Computed values

Mg2TeO5 (space group C2/c) by DFT-HSE06 => high-frequency dielectric constant ε∞ 3.20, real part of the refractive index 1.79, optical anisotropy Δn 0.068, normal-incidence reflectance below the band gap 0.080, electronic polarizability 8.96 Å³ per formula unit